- IrCo3 in Pmm2: RPBE average DOS within approximately ±0.4 eV of the Fermi level 1.136 states/eV per atom, spin polarization near the Fermi level -20.11 %, highest spin moment of any atom 1.833 μB
- ordered Sb2S1.5Te1.5 in Cm, 2D sheet, 1-layer: HSE06@PBE calculated energy band gap 1.04 eV
- LiCl in Immm, neutral Cl vacancy, under +1.5% of biaxial strain in the (110) plane, 54-atom cell: GGA-PBEsol M_tot per cell 1 μB, highest spin moment of any atom 0.023 μB
- V3C2F in P-4m2, tin replacing vanadium (Sn_V) (4-fold site), 16.7% Sn doping: DFT-LDA average DOS within approximately ±0.4 eV of the Fermi level 0.794 states/eV per atom, spin polarization near the Fermi level 21.14 %, M_tot per cell 2.664 μB, highest spin moment of any atom 0.941 μB